Calculated properties

Formula & Case & Method & Remark & ΔE$_{seg}$ from a substitutional site in bulk Al$_3$Sc (negative = attractive) [eV] \\
\hline
Cl substituting for Sc at the Σ5 (310)[001] symmetric tilt grain boundary in L12 Al3Sc & substituting for Sc 2.4 Å from the boundary plane, one solute atom per 1.06 nm² & r2SCAN meta-GGA & not checked against measurements; the solute relaxes over 1 Å off that site & -1.49 \\